According to r2SCAN on HSE06 geometries, the Ga_{Mg}–Li_{Mg} pair in MgO (charge -1, spin 1/2, about C2v symmetry, nucleus: Mg with 6 O at 2.07 to 2.14 Å, 4.09 Å from the atom with the most spin, mean of 2 alike) (remark: this charge is never the stable one) has a quadrupole coupling eQVzz/h of ²⁵Mg of -0.94 MHz and a net spin on the atom (in its Voronoi cell) of 0.009 electrons.